1. TiV2O7 (Pa-3), metal: Li, role: cathode: r2SCAN mean discharge potential against lithium with a lower cut-off of 1.5 V 2.60 V, lithium storage capacity with a lower cutoff voltage of 1.5 V 410 mAh/g, volume expansion on discharge to 1.5 V vs. Li metal -25 %